At the GGA-PBE level, TaSiC2 (P3m1) (remark: doubtful: it includes the strain energy of another functional's geometry) shows a formation energy of 0.03 eV/atom.
According to PET-MAD-S 1.6 (machine-learned potential), InN4Sc2Y (I4/mmm) has a formation energy of -1.54 eV/atom.